At the DD-PBE0 on HSE06 geometries level, Sc on Hf's site next to Si on Hf's site in monoclinic HfO2 (space group P21/c) (charge 0, spin 1/2, about C1 symmetry, nucleus: Hf with 7 O at 2.02 to 2.33 Å, 3.54 Å from the atom with the most spin) (remark: a lower, rearranged state exists; the isotropic part lacks core polarization) shows an isotropic hyperfine coupling constant of ¹⁷⁷Hf of -9.18 MHz and a ¹⁷⁷Hf anisotropic hyperfine parameter b (A∥ = a + 2b) of 0.70 MHz.